When the dissociation of adsorbed CHCOH into adsorbed CCOH and H on Ru(10-15) is calculated with harmonic transition-state theory on RPBE//rev-vdW-DF2, the log10 of the forward rate constant in s⁻¹ (200 °C) is 12.0, the log10 of the forward rate constant in s⁻¹ (300 °C) is 12.2, the log10 of the forward rate constant in s⁻¹ (400 °C) is 12.4, the log10 of the backward rate constant in s⁻¹ (300 °C, per site at unit coverages) is 6.8 and the log10 of the reaction probability per collision from the gas (300 °C) is 0.0.
When breakdown of CC(C)O already adsorbed on molybdenum (321) into CCO* and adsorbed C is calculated with harmonic transition-state theory on RPBE//rev-vdW-DF2, the log10 of the forward rate constant in s⁻¹ (200 °C) is 3.7, the log10 of the forward rate constant in s⁻¹ (300 °C) is 5.5, the log10 of the forward rate constant in s⁻¹ (400 °C) is 6.7 and the log10 of the backward rate constant in s⁻¹ (300 °C, per site at unit coverages) is 1.5.